With DFT-r2SCAN, we obtain for AsLaNiRhSn (P4/nmm, #129) a ρ of 8.48 g cm⁻³.

Experimentally, WO3 (monoclinic, P21/c) has a density of 7.2 g/cm³. Calculations on WO3 (R-3c) with DFT-r2SCAN yield a ρ of 7.37 g cm⁻³.